Calculated properties

•C≡Si3 center with H added close to the interface of SiO$_2$ with (11-20)-oriented 4H-SiC, 0.9 Å into the 4H-SiC from interface 1; hybrid DFT (HSE06) (remark: one site in one model; a lower structure may be missing; this method missed its lab check); binding energy (positive if bound) relative to interstitial H 6.8 Å into the 4H-SiC (Fermi level at the VBM of 4H-SiC): 2.79 eV; binding energy (positive if bound) relative to interstitial H 6.8 Å into the 4H-SiC (Fermi level at mid-gap of 4H-SiC): 4.36 eV; binding energy (positive if bound) relative to interstitial H 6.8 Å into the 4H-SiC (Fermi level at the CBM of 4H-SiC): 2.05 eV